Crystal, System, Method, Remark, Result
amorphous HfO₂ surface bearing 6.7 OH groups per nm², "reaction C8H17S* + H2O → OctSH + OH* at a full inhibitor layer of 1-octanethiol (bound by OctSH + OH* → C8H17S* + H2O; 4.2 per nm²), supercell area of 1.19 nm²", optB88-vdW//r2SCAN+rVV10, r2SCAN+rVV10 missed its lab check on layers' densities and losses; one patch of a glass that a learned potential made, "reaction barrier from the adsorbed state 0.84 eV; transition-state energy relative to the separated reactants -0.22 eV; final-state energy with products adsorbed, relative to reactants at infinite separation -1.39 eV; ΔE, separated reactants → separated products 0.69 eV; energy cost of desorbing the volatile by-product 2.08 eV"
"TiN(111), with a full layer of O in the places of the next N, and H on one O in three, carrying the product of O-H* + Ru(tmm)(CO)3 → O-Ru(CO)3(tmm·H)*", "reaction Ru(CO)3(tmm·H)* + H2 → RuH(CO)3(tmm·H)* + H* (with that H on an atom that held the fragment), 0.93 nm² cell", optB88-vdW//r2SCAN+rVV10, "not checked against measurements; from a constrained structure, not a true saddle; the precursor's own reaction is doubtful; the reference surface relaxed to a lower form", reaction barrier from the adsorbed state 0.68 eV; transition-state energy relative to the separated reactants 0.54 eV
"β-Si3N4(0001) with 6.0 OH and 6.0 NH per nm², carrying the product of Mo(cht)(CO)3 → Mo(cht)(CO)2* + CO", "reaction Mo(cht)(CO)2* + H2 → Mo(cht)(CO)(H2)* + CO, supercell area of 1.50 nm²", HSE06-D3(BJ)//r2SCAN+rVV10, not checked against measurements; a lower path may exist; the precursor's own reaction is doubtful; the slab has a lower form, reaction barrier from the adsorbed state 1.57 eV; transition-state energy relative to the separated reactants 1.48 eV
"bare TaN(100), cubic phase, distorted", "reaction hexyne → C6H10* (in which its C bonds to the surface's N; hexyne = 3-hexyne), supercell area of 1.54 nm²", optB88-vdW//r2SCAN+rVV10, r2SCAN+rVV10 missed its lab check on barriers; a structure isn't fully relaxed; its electronic state is in doubt; the ideal slab's distortion is peculiar to this cell, reaction barrier from the adsorbed state 1.41 eV; transition-state energy relative to the separated reactants -0.83 eV
amorphous Ta₂O₅ at 4.7 OH per nm² with surface O-MoO₂Br* formed via O-H* + MoO₂Br₂ → O-MoO₂Br* + HBr, "reaction MoO2Br* + H2 → MoHO2* + HBr, supercell area of 1.27 nm²", ωB97M-V//r2SCAN+rVV10, not checked against measurements; one patch of a glass that a learned potential made; the adsorbed and transition states count from slightly different forms of the surface; the precursor's own reaction is doubtful; the slab has a lower form, reaction barrier from the adsorbed state 1.72 eV
"clean, unfunctionalized surface of amorphous Al₂O₃", "reaction Ru(PhEt)(Et-chd) → Ru(PhEt)* + Et-chd (Ru(PhEt)(Et-chd) = (1-ethyl-1,4-cyclohexadiene)(ethylbenzene)ruthenium), supercell area of 1.11 nm²", r2SCAN+rVV10, this method missed its lab check on barriers; a higher saddle may lie on the way; a lower path may exist; crowded by its periodic images; includes a rearrangement of the surface; one patch of a glass that a learned potential made; the saddle may be that of another motion, reaction barrier from the adsorbed state 1.91 eV
"model native oxide of W: a-WO₃, 4.1 OH nm⁻²", "reaction Si(nPr)(OMe)3 → Si(nPr)(OMe)2* + OMe* (Si(nPr)(OMe)3 = trimethoxy(propyl)silane), supercell area of 1.46 nm²", optB88-vdW//r2SCAN+rVV10, r2SCAN+rVV10 missed its lab check on barriers; a higher saddle may lie on the way; an unconfirmed saddle; one patch of a glass that a learned potential made, reaction barrier from the adsorbed state 1.05 eV; transition-state energy relative to the separated reactants -0.36 eV
"Cu (100), bare", "reaction MoCl5 → MoCl5* (between the inhibitors) at a full inhibitor layer of butanethiol (bound by BuSH → C4H9S* + ½ H2; 5.9 per nm²), less one molecule per cell,, supercell area of 1.01 nm²", rev-vdW-DF2//r2SCAN+rVV10, "not checked against measurements; the adsorbed precursor is ionized, so this holds only at about one per cell; the inhibitors move aside, over an unknown barrier; the reference layer relaxed to a lower form; the top may be a constrained point on the way into the layer", reaction barrier from the adsorbed state 0.55 eV
"Si(110), with one H on each top Si atom", "reaction Si-H* + Ru(dmbd)(CO)3 → Si-Ru(CO)3(dmbd·H)* (Ru(dmbd)(CO)3 = tricarbonyl(2,3-dimethylbutadiene)ruthenium), 1.25 nm² cell", HSE06-D3(BJ)//r2SCAN+rVV10, r2SCAN+rVV10 missed its lab check on barriers, reaction barrier from the adsorbed state 1.38 eV; transition-state energy relative to the separated reactants 0.84 eV
hydroxylated h-La₂O₃(0001) with 10.0 OH nm⁻², "reaction O-H* + MoO2Cl2 → O-MoOCl2(OH)*, supercell area of 1.20 nm²", r2SCAN+rVV10, "this method missed its lab check on barriers; a higher saddle may lie on the way; includes a surface proton's move; other bonds change too; the saddle may be that of another motion; the slab has a lower form; the surface has many forms, and lower ones may exist", reaction barrier from the adsorbed state 0.89 eV
bare NiAl(110) slab, "reaction Ru(EtCp)2 → C14H17Ru* + H* (by C-H scission; Ru(EtCp)2 = bis(ethylcyclopentadienyl)ruthenium) at a full inhibitor layer of butanethiol (bound by BuSH → C4H9S* + ½ H2; 6.5 per nm²), supercell area of 0.92 nm²", optB88-vdW//r2SCAN+rVV10, "not checked against measurements; a surface atom is drawn up, over an unknown barrier; an inhibitor lifts off the surface, over an unknown barrier; crowded by its periodic images; from a constrained structure, not a true saddle; includes a rearrangement of the surface; its electronic state is in doubt", reaction barrier from the adsorbed state 3.20 eV
"Ru (0001), bare", "reaction TiBr4 → TiBr4* (between the inhibitors) at a full inhibitor layer of (dimethylamino)trimethylsilane (bound by SiMe3(NMe2) → SiC5H14N* + ½ H2; 1.9 per nm²), supercell area of 1.57 nm²", rev-vdW-DF2//r2SCAN+rVV10, "not checked against measurements; the adsorbed precursor is ionized, so this holds only at about one per cell; the inhibitors move aside, over an unknown barrier; the top may be a constrained point on the way into the layer", reaction barrier from the adsorbed state 0.10 eV
"amorphous SiO2 with 4.1 OH per nm², carrying the product of O-H* + MoCp2H2 → O-MoH(C5H5)2* + H2", "reaction MoH(C5H5)2* + H2 → MoH2(C5H5)2* + H* (with that H on an atom that held the fragment, and then MoC10H12 leaves to the gas), 1.45 nm² cell", HSE06-D3(BJ)//r2SCAN+rVV10, "not checked against measurements; an approximate top, which may be no true saddle; one patch of a glass that a learned potential made; the precursor's own reaction is doubtful; the slab has a lower form", reaction barrier from the adsorbed state 1.23 eV; transition-state energy relative to the separated reactants 1.07 eV
"hydroxylated monoclinic ZrO2(-111), with 4.5 bridging OH per nm², carrying the product of Ru(C6H6)(chd) → Ru(C6H6)* + chd", "reaction Ru(C6H6)* + H2 → RuH(C6H6·H)*, supercell area of 1.33 nm²", ωB97M-V//r2SCAN+rVV10, not checked against measurements; a lower path may exist, reaction barrier from the adsorbed state 0.54 eV; transition-state energy relative to the separated reactants 0.35 eV
"Mo (110), bare", "reaction C11H19O2* + H2 → Hthd + H* at a full inhibitor layer of 2,2,6,6-tetramethyl-3,5-heptanedione (enol) (bound by Hthd → C11H19O2* + ½ H2; 1.3 per nm²), supercell area of 1.54 nm²", r2SCAN+rVV10, this method missed its lab check on layers' densities and losses; a bond of the adsorbed molecule is much longer than in the gas; a higher saddle may lie on the way, reaction barrier from the adsorbed state 1.12 eV
OH-terminated a-MoO₃ (4.1 OH/nm²) as a model for molybdenum native oxide, "reaction C2H3O2* + H2 → AcOH + H* at a full inhibitor layer of acetic acid (bound by AcOH + OH* → C2H3O2* + H2O; 4.1 per nm²), supercell area of 1.46 nm²", rev-vdW-DF2//r2SCAN+rVV10, "r2SCAN+rVV10 missed its lab check on layers' densities and losses; from a constrained structure, not a true saddle; one patch of a glass that a learned potential made; the reference surface relaxed to a lower form", reaction barrier from the adsorbed state 1.41 eV; transition-state energy relative to the separated reactants 1.34 eV